{"formula": "the gas-phase reaction Ni(CO)4 → Ni(CO)3 + CO", "xc": "a collision-limit estimate on PBE0-D3(BJ)", "remark": "not checked against measurements", "log10 of an upper bound on the high-pressure rate constant in s⁻¹ (200 °C)": 6.0, "log10 of an upper bound on the high-pressure rate constant in s⁻¹ (300 °C)": 8.2, "log10 of an upper bound on the high-pressure rate constant in s⁻¹ (400 °C)": 9.6}
{"formula": "gas-phase reaction ZrF3(OH) → ZrF2(OH) + F", "xc": "a collision-limit estimate on ωB97M-V//PBE0-D3(BJ)", "remark": "not checked against measurements", "log10 of an upper bound on the high-pressure rate constant in s⁻¹ (200 °C)": -54.5, "log10 of an upper bound on the high-pressure rate constant in s⁻¹ (300 °C)": -42.1, "log10 of an upper bound on the high-pressure rate constant in s⁻¹ (400 °C)": -33.3}
{"formula": "gas-phase reaction BiMe2(iPr) → BiMe2 + iPr", "xc": "a collision-limit estimate on ωB97M(2)//PBE0-D3(BJ)", "remark": "not checked against measurements", "log10 of an upper bound on the high-pressure rate constant in s⁻¹ (200 °C)": -2.1, "log10 of an upper bound on the high-pressure rate constant in s⁻¹ (300 °C)": 1.7, "log10 of an upper bound on the high-pressure rate constant in s⁻¹ (400 °C)": 4.3}
{"formula": "the gas-phase reaction SiMe(NH2)3 → Si(NH2)3 + Me", "xc": "a collision-limit estimate on PBE0-D3(BJ)", "remark": "not checked against measurements", "log10 of an upper bound on the high-pressure rate constant in s⁻¹ (200 °C)": -23.0, "log10 of an upper bound on the high-pressure rate constant in s⁻¹ (300 °C)": -15.8, "log10 of an upper bound on the high-pressure rate constant in s⁻¹ (400 °C)": -10.7}
{"formula": "gas-phase reaction GaEt3(NCMe) → GaEt3 + MeCN", "case": "NCMe: acetonitrile", "xc": "a collision-limit estimate on r2SCAN-D4//PBE0-D3(BJ)", "remark": "not checked against measurements", "log10 of an upper bound on the high-pressure rate constant in s⁻¹ (200 °C)": 11.9, "log10 of an upper bound on the high-pressure rate constant in s⁻¹ (300 °C)": 12.8}
{"formula": "the gas-phase reaction SiMe3I → SiMe2I + Me", "xc": "a collision-limit estimate on r2SCAN-D4//PBE0-D3(BJ)", "remark": "not checked against measurements", "log10 of an upper bound on the high-pressure rate constant in s⁻¹ (200 °C)": -19.4, "log10 of an upper bound on the high-pressure rate constant in s⁻¹ (300 °C)": -12.7, "log10 of an upper bound on the high-pressure rate constant in s⁻¹ (400 °C)": -8.0}
{"formula": "gas-phase reaction InF2(OH) → InF(OH) + F", "xc": "a collision-limit estimate on ωB97M-V//PBE0-D3(BJ)", "remark": "not checked against measurements", "log10 of an upper bound on the high-pressure rate constant in s⁻¹ (200 °C)": -31.2, "log10 of an upper bound on the high-pressure rate constant in s⁻¹ (300 °C)": -22.8, "log10 of an upper bound on the high-pressure rate constant in s⁻¹ (400 °C)": -16.9}
{"formula": "the gas-phase reaction W(vinyl)F5 → WF5 + vinyl", "xc": "a collision-limit estimate on ωB97M(2)//PBE0-D3(BJ)", "remark": "not checked against measurements", "log10 of an upper bound on the high-pressure rate constant in s⁻¹ (200 °C)": -6.7, "log10 of an upper bound on the high-pressure rate constant in s⁻¹ (300 °C)": -2.2, "log10 of an upper bound on the high-pressure rate constant in s⁻¹ (400 °C)": 1.1}
{"formula": "gas-phase reaction Lu(NMe2)3 → Lu(NMe2)2 + NMe2", "xc": "a collision-limit estimate on CCSD(T)//PBE0-D3(BJ)", "remark": "not checked against measurements", "log10 of an upper bound on the high-pressure rate constant in s⁻¹ (200 °C)": -18.0, "log10 of an upper bound on the high-pressure rate constant in s⁻¹ (300 °C)": -11.4, "log10 of an upper bound on the high-pressure rate constant in s⁻¹ (400 °C)": -6.8}
{"formula": "the gas-phase reaction Zr(NHtBu)(NMe2)3 → Zr(NMe2)3 + NHtBu", "xc": "a collision-limit estimate on PBE0-D3(BJ)", "remark": "not checked against measurements", "log10 of an upper bound on the high-pressure rate constant in s⁻¹ (200 °C)": -22.5, "log10 of an upper bound on the high-pressure rate constant in s⁻¹ (300 °C)": -15.0, "log10 of an upper bound on the high-pressure rate constant in s⁻¹ (400 °C)": -9.8}
{"formula": "gas-phase reaction Si(CH2SiMe3)Cl3 → SiCl3 + CH2SiMe3", "xc": "a collision-limit estimate on r2SCAN-D4//PBE0-D3(BJ)", "remark": "not checked against measurements", "log10 of an upper bound on the high-pressure rate constant in s⁻¹ (200 °C)": -19.6, "log10 of an upper bound on the high-pressure rate constant in s⁻¹ (300 °C)": -12.5, "log10 of an upper bound on the high-pressure rate constant in s⁻¹ (400 °C)": -7.6}
{"formula": "gas-phase reaction RuCp(allyl)(CO) → RuCp(allyl) + CO", "xc": "a collision-limit estimate on ωB97M-V//PBE0-D3(BJ)", "remark": "not checked against measurements", "log10 of an upper bound on the high-pressure rate constant in s⁻¹ (200 °C)": -2.5, "log10 of an upper bound on the high-pressure rate constant in s⁻¹ (300 °C)": 1.1, "log10 of an upper bound on the high-pressure rate constant in s⁻¹ (400 °C)": 3.6}
{"formula": "gas-phase reaction MoCl4(PMe3)2 → MoCl3(PMe3)2 + Cl", "xc": "a collision-limit estimate on ωB97M(2)//PBE0-D3(BJ)", "remark": "not checked against measurements", "log10 of an upper bound on the high-pressure rate constant in s⁻¹ (200 °C)": -18.5, "log10 of an upper bound on the high-pressure rate constant in s⁻¹ (300 °C)": -12.4, "log10 of an upper bound on the high-pressure rate constant in s⁻¹ (400 °C)": -8.1}
{"formula": "the gas-phase reaction FeBr → Fe + Br", "xc": "a collision-limit estimate on ωB97M(2)//PBE0-D3(BJ)", "remark": "not checked against measurements; a ground state's spin is unsure", "log10 of an upper bound on the high-pressure rate constant in s⁻¹ (200 °C)": -17.2, "log10 of an upper bound on the high-pressure rate constant in s⁻¹ (300 °C)": -11.6, "log10 of an upper bound on the high-pressure rate constant in s⁻¹ (400 °C)": -7.7}
{"formula": "gas-phase reaction Ta(NtBu)(OMe)3 → Ta(NtBu)(OMe)2 + OMe", "xc": "a collision-limit estimate on ωB97M(2)//PBE0-D3(BJ)", "remark": "not checked against measurements", "log10 of an upper bound on the high-pressure rate constant in s⁻¹ (200 °C)": -31.4, "log10 of an upper bound on the high-pressure rate constant in s⁻¹ (300 °C)": -22.2, "log10 of an upper bound on the high-pressure rate constant in s⁻¹ (400 °C)": -15.8}
{"formula": "gas-phase reaction InMe(OMe)2 → In(OMe)2 + Me", "xc": "a collision-limit estimate on PBE0-D3(BJ)", "remark": "not checked against measurements", "log10 of an upper bound on the high-pressure rate constant in s⁻¹ (200 °C)": -9.7, "log10 of an upper bound on the high-pressure rate constant in s⁻¹ (300 °C)": -5.0, "log10 of an upper bound on the high-pressure rate constant in s⁻¹ (400 °C)": -1.7}
{"formula": "the gas-phase reaction SnHMe3 → SnMe3 + H", "xc": "a collision-limit estimate on CCSD(T)//PBE0-D3(BJ)", "remark": "not checked against measurements", "log10 of an upper bound on the high-pressure rate constant in s⁻¹ (200 °C)": -18.9, "log10 of an upper bound on the high-pressure rate constant in s⁻¹ (300 °C)": -12.7, "log10 of an upper bound on the high-pressure rate constant in s⁻¹ (400 °C)": -8.3}
{"formula": "gas-phase reaction SeH(SiH3) → SeH + SiH3", "xc": "a collision-limit estimate on CCSD(T)//PBE0-D3(BJ)", "remark": "not checked against measurements", "log10 of an upper bound on the high-pressure rate constant in s⁻¹ (200 °C)": -18.0, "log10 of an upper bound on the high-pressure rate constant in s⁻¹ (300 °C)": -11.9, "log10 of an upper bound on the high-pressure rate constant in s⁻¹ (400 °C)": -7.7}
{"formula": "gas-phase reaction TiCl3(hfac) → TiCl3 + hfac", "case": "hfac: hexafluoroacetylacetonato", "xc": "a collision-limit estimate on CCSD(T)//PBE0-D3(BJ)", "remark": "not checked against measurements", "log10 of an upper bound on the high-pressure rate constant in s⁻¹ (200 °C)": -20.4, "log10 of an upper bound on the high-pressure rate constant in s⁻¹ (300 °C)": -13.2, "log10 of an upper bound on the high-pressure rate constant in s⁻¹ (400 °C)": -8.2}
{"formula": "gas-phase reaction Ge(nPr)Cl3 → GeCl3 + nPr", "xc": "a collision-limit estimate on ωB97M-V//PBE0-D3(BJ)", "remark": "not checked against measurements", "log10 of an upper bound on the high-pressure rate constant in s⁻¹ (200 °C)": -15.1, "log10 of an upper bound on the high-pressure rate constant in s⁻¹ (300 °C)": -8.9, "log10 of an upper bound on the high-pressure rate constant in s⁻¹ (400 °C)": -4.6}
{"formula": "gas-phase reaction TaF5(NMe3) → TaF5 + NMe3", "xc": "a collision-limit estimate on PBE0-D3(BJ)", "remark": "not checked against measurements", "log10 of an upper bound on the high-pressure rate constant in s⁻¹ (200 °C)": 4.1, "log10 of an upper bound on the high-pressure rate constant in s⁻¹ (300 °C)": 6.5, "log10 of an upper bound on the high-pressure rate constant in s⁻¹ (400 °C)": 8.1}
{"formula": "gas-phase reaction BBr3(NMe3) → BBr3 + NMe3", "xc": "a collision-limit estimate on PBE0-D3(BJ)", "remark": "not checked against measurements", "log10 of an upper bound on the high-pressure rate constant in s⁻¹ (200 °C)": 4.6, "log10 of an upper bound on the high-pressure rate constant in s⁻¹ (300 °C)": 7.1, "log10 of an upper bound on the high-pressure rate constant in s⁻¹ (400 °C)": 8.9}
{"formula": "gas-phase reaction CoCp(CO)(OH2) → CoCp(CO) + H2O", "xc": "a collision-limit estimate on ωB97M(2)//PBE0-D3(BJ)", "remark": "not checked against measurements; a ground state's spin is unsure; at the collision or kT/h limit", "log10 of an upper bound on the high-pressure rate constant in s⁻¹ (200 °C)": 13.0}
{"formula": "gas-phase reaction PMe2(SMe) → PMe2 + SMe", "xc": "a collision-limit estimate on ωB97M-V//PBE0-D3(BJ)", "remark": "not checked against measurements", "log10 of an upper bound on the high-pressure rate constant in s⁻¹ (200 °C)": -12.5, "log10 of an upper bound on the high-pressure rate constant in s⁻¹ (300 °C)": -7.1, "log10 of an upper bound on the high-pressure rate constant in s⁻¹ (400 °C)": -3.3}